Within r2SCAN, In5As3SO2 (Pmm2) (-1.6% uniaxial strain along [100]) is found to have a lowest zone-center optical phonon frequency (negative if imaginary) of -28.45 cm⁻¹.
V3Ni2 (I4/mmm, No. 139) (-1% uniaxial deformation along [001]) was studied in r2SCAN, where its lowest zone-center optical phonon frequency (negative if imaginary) equals 114.9 cm⁻¹.
Cu6SnWSe4S4 (Imm2) (+0.8% biaxial strain in the (010) plane) was studied in HSE06, where its lowest zone-center optical phonon frequency (negative if imaginary) equals 50.16 cm⁻¹.
Within PBEsol, SnTa2O6 (C2/c, No. 15) is found to have a lowest zone-center optical phonon frequency (negative if imaginary) of 60.99 cm⁻¹.
Within GAM, K2RbOBr (P4/mmm) is found to have a lowest zone-center optical phonon frequency (negative if imaginary) of 16.16 cm⁻¹.
NaBaSrO6I (R3, No. 146) was studied in MACE-MPA-0 (machine-learned potential), where its lowest zone-center optical phonon frequency (negative if imaginary) equals 75.33 cm⁻¹.
Within PBEsol, HfVAl2 (P4/mmm, No. 123) is found to have a lowest zone-center optical phonon frequency (negative if imaginary) of 105.3 cm⁻¹, a basal-plane resistivity due to electron-phonon scattering at 300 K of 27.06 μΩ·cm, a phonon-limited electrical resistivity ρc at 300 K of 27.71 μΩ·cm, a λ of 0.558 and an electronic MFP λe (T = 300 K) of 4.722 nm.
Sn2C (Fm-3m) was studied in PBEsol, where its lowest zone-center optical phonon frequency (negative if imaginary) equals -90.80 cm⁻¹.